Relaxed structures from a DFT study of Co on Si's site in SiGe (F-43m); an ordered alloy

They can include metastable forms, forms that only their symmetry keeps from distorting, and reference structures, such as a clean host or a free molecule. Many lattices were held, and may come from another functional. Learned potentials proposed many of the starting structures, and made any amorphous part.

A supercell with the defect (1 Co, 108 Ge and 107 Si atoms, charge -2, net moment 3 μB), relaxed in HSE06:
216
Lattice="-0.0001 0 -16.6403 16.6402 0 0.0001 0 -16.6402 0" pbc="T T T"
Si 1.351 -15.257 -15.257
Si 6.923 -15.263 -15.263
Si 12.485 -15.253 -15.252
Si 4.151 -12.49 -15.262
Si 9.706 -12.482 -15.253
Si 15.254 -12.485 -15.253
Si 1.387 -9.706 -15.255
Si 6.932 -9.707 -15.254
Si 12.481 -9.706 -15.253
Si 4.159 -6.927 -15.254
Si 9.706 -6.932 -15.254
Si 15.262 -6.923 -15.263
Si 1.421 -4.153 -15.261
Si 6.927 -4.159 -15.254
Si 12.49 -4.151 -15.263
Si 4.152 -1.421 -15.261
Si 9.706 -1.387 -15.256
Si 15.257 -1.351 -15.257
Ge 0.012 -13.856 -13.854
Ge 5.543 -13.87 -13.87
Ge 11.095 -13.869 -13.868
Ge 2.774 -11.095 -13.869
Ge 8.318 -11.095 -13.868
Ge 13.869 -11.095 -13.868
Ge -0.001 -8.318 -13.869
Ge 5.544 -8.317 -13.87
Ge 11.094 -8.318 -13.868
Ge 2.757 -5.554 -13.859
Ge 8.317 -5.544 -13.87
Ge 13.87 -5.543 -13.871
Ge 0.002 -2.77 -13.894
Ge 5.554 -2.758 -13.859
Ge 11.095 -2.775 -13.869
Ge 2.77 -0.002 -13.893
Ge 8.318 0.001 -13.869
Ge 13.856 -0.012 -13.854
Si 4.151 -15.263 -12.49
Si 9.706 -15.254 -12.481
Si 15.254 -15.253 -12.483
Si 1.385 -12.47 -12.47
Si 6.931 -12.483 -12.483
Si 12.482 -12.482 -12.48
Si 4.16 -9.706 -12.482
Si 9.707 -9.707 -12.481
Si 15.254 -9.706 -12.481
Si 1.388 -6.941 -12.473
Si 6.931 -6.932 -12.482
Si 12.482 -6.931 -12.483
Si 4.159 -4.159 -12.486
Si 9.706 -4.16 -12.482
Si 15.262 -4.151 -12.491
Si 1.386 -1.386 -12.494
Si 6.941 -1.389 -12.473
Si 12.47 -1.385 -12.47
Ge 2.775 -13.869 -11.095
Ge 8.319 -13.867 -11.095
Ge 13.869 -13.869 -11.093
Ge 0 -11.089 -11.088
Ge 5.546 -11.095 -11.095
Ge 11.095 -11.095 -11.094
Ge 2.773 -8.324 -11.09
Ge 8.318 -8.318 -11.095
Ge 13.867 -8.319 -11.095
Ge -0.001 -5.545 -11.096
Ge 5.543 -5.544 -11.096
Ge 11.095 -5.545 -11.096
Ge 2.77 -2.771 -11.099
Ge 8.324 -2.773 -11.09
Ge 13.869 -2.775 -11.095
Ge 0.003 -0.002 -11.097
Ge 5.545 0.001 -11.096
Ge 11.089 0 -11.087
Si 1.387 -15.256 -9.706
Si 6.932 -15.254 -9.707
Si 12.482 -15.255 -9.705
Si 4.16 -12.482 -9.707
Si 9.708 -12.482 -9.706
Si 15.255 -12.483 -9.705
Si 1.387 -9.707 -9.707
Si 6.933 -9.707 -9.707
Si 12.482 -9.707 -9.706
Si 4.16 -6.932 -9.707
Si 9.707 -6.932 -9.707
Si 15.254 -6.932 -9.707
Si 1.386 -4.159 -9.707
Si 6.932 -4.16 -9.707
Si 12.481 -4.16 -9.707
Si 4.158 -1.387 -9.707
Si 9.707 -1.387 -9.707
Si 15.255 -1.387 -9.706
Ge 0 -13.87 -8.316
Ge 5.545 -13.869 -8.319
Ge 11.096 -13.868 -8.318
Ge 2.774 -11.09 -8.325
Ge 8.32 -11.094 -8.319
Ge 13.868 -11.096 -8.318
Ge 0 -8.327 -8.325
Ge 5.546 -8.318 -8.319
Ge 11.095 -8.319 -8.319
Ge 2.774 -5.545 -8.318
Ge 8.318 -5.545 -8.319
Ge 13.869 -5.545 -8.319
Ge 0.002 -2.772 -8.314
Ge 5.545 -2.774 -8.318
Ge 11.089 -2.774 -8.325
Ge 2.772 -0.003 -8.314
Ge 8.326 0 -8.325
Ge 13.87 -0.001 -8.316
Si 4.161 -15.254 -6.928
Si 9.708 -15.255 -6.931
Si 15.265 -15.265 -6.92
Si 1.39 -12.473 -6.941
Si 6.933 -12.482 -6.932
Si 12.485 -12.485 -6.928
Si 4.16 -9.707 -6.932
Si 9.708 -9.707 -6.932
Si 15.255 -9.709 -6.931
Si 1.385 -6.944 -6.943
Si 6.931 -6.931 -6.931
Si 12.482 -6.933 -6.932
Si 4.151 -4.152 -6.923
Si 9.706 -4.16 -6.932
Si 15.254 -4.161 -6.928
Si 1.387 -1.388 -6.919
Si 6.943 -1.385 -6.943
Si 12.472 -1.39 -6.941
Ge 2.761 -13.858 -5.556
Ge 0.013 -5.559 -5.557
Ge 13.858 -2.761 -5.556
Ge 5.558 -0.013 -5.557
Ge 8.32 -13.869 -5.545
Ge 13.873 -13.874 -5.54
Ge 0 -11.098 -5.544
Ge 5.545 -11.095 -5.545
Ge 11.096 -11.096 -5.545
Ge 2.775 -8.318 -5.545
Ge 8.319 -8.318 -5.546
Ge 13.869 -8.32 -5.545
Ge 5.543 -5.543 -5.543
Ge 11.095 -5.545 -5.545
Ge 2.771 -2.771 -5.521
Ge 8.318 -2.775 -5.545
Ge 0.006 -0.006 -5.518
Ge 11.097 0 -5.544
Si 1.425 -15.261 -4.153
Si 6.93 -15.254 -4.16
Si 4.161 -12.485 -4.16
Si 9.709 -12.482 -4.159
Si 1.388 -9.708 -4.158
Si 6.933 -9.706 -4.16
Si 12.483 -9.709 -4.159
Si 4.151 -6.923 -4.151
Si 9.707 -6.932 -4.16
Si 15.254 -6.93 -4.16
Si 1.352 -4.156 -4.156
Si 6.923 -4.151 -4.151
Si 12.485 -4.161 -4.16
Si 4.156 -1.352 -4.156
Si 9.707 -1.387 -4.158
Si 15.261 -1.425 -4.153
Si 12.493 -15.265 -4.149
Si 15.265 -12.493 -4.149
Ge 0.006 -13.896 -2.767
Ge 5.558 -13.857 -2.761
Ge 11.097 -13.87 -2.773
Ge 2.772 -11.099 -2.771
Ge 8.326 -11.089 -2.773
Ge 13.87 -11.098 -2.773
Ge 0.003 -8.317 -2.771
Ge 5.545 -8.318 -2.774
Ge 11.089 -8.326 -2.773
Ge 13.857 -5.558 -2.761
Ge 2.771 -5.52 -2.771
Ge 8.318 -5.545 -2.774
Ge 0.024 -2.754 -2.75
Ge 5.52 -2.77 -2.771
Ge 11.099 -2.772 -2.771
Ge 8.316 -0.002 -2.771
Ge 13.895 -0.006 -2.768
Ge 2.755 -0.023 -2.75
Si 4.156 -15.258 -1.421
Si 9.707 -15.255 -1.386
Si 1.387 -12.494 -1.386
Si 6.943 -12.471 -1.388
Si 12.472 -12.472 -1.384
Si 4.158 -9.706 -1.387
Si 9.707 -9.707 -1.386
Si 15.256 -9.707 -1.386
Si 1.386 -6.919 -1.387
Si 6.941 -6.941 -1.384
Si 12.471 -6.943 -1.388
Si 4.153 -4.153 -1.352
Si 9.706 -4.158 -1.387
Si 15.258 -4.156 -1.422
Co 1.383 -1.383 -1.389
Si 6.919 -1.386 -1.387
Si 12.494 -1.388 -1.386
Si 15.259 -15.26 -1.348
Ge 2.771 -13.893 -0.002
Ge 8.318 -13.869 0.001
Ge 13.857 -13.856 -0.012
Ge 0.003 -11.099 -0.001
Ge 5.545 -11.095 0.001
Ge 11.089 -11.089 0.001
Ge 2.771 -8.314 -0.003
Ge 8.324 -8.324 0
Ge 13.869 -8.318 0.001
Ge 5.555 -5.554 -0.015
Ge 0.003 -5.52 -0.003
Ge 11.095 -5.545 0.001
Ge 8.314 -2.77 -0.003
Ge 13.893 -2.771 -0.003
Ge 2.748 -2.748 -0.026
Ge 0.022 -0.022 -0.017
Ge 5.52 -0.003 -0.003
Ge 11.099 -0.002 -0.001
